Calculated properties

| Crystal | System | Theory | Remark | O-projected weight of the valence band edge | Fractional contribution of titanium to the conduction band edge | Fractional contribution of hafnium to the conduction band edge |
|---|---|---|---|---|---|---|
| perovskite superlattice with SrTiO3 and SrHfO3 layered parallel to the (110) plane | layer thicknesses of 3 and 1 cation planes, stress-free P21 structure | r²SCAN+rVV10 | not checked against measurements | 0.98 | 0.87 | 0.05 |